Calculated properties

Compound	Symmetry	Case	Functional	EA [eV]	experimental value
GeO$_{2}$	-	film, in (101) orientation,, thickness ~7 Å, Se replacing the outermost O atoms	DFT (PBEsol)	4.57	-
InN$_{3}$Sc$_{2}$(110) surface	I4/mmm	9.2 Å thick	DFT (LDA)	3.27	-
baddeleyite-type HfO$_{2}$(001) surface	-	10.5 Å thick	RPBE	2.53	HfO2 (phase not stated): electron affinity = 2.5 eV
Li4NH	-	(001) film, about 10 Å thick	DFT (r2SCAN)	1.22	-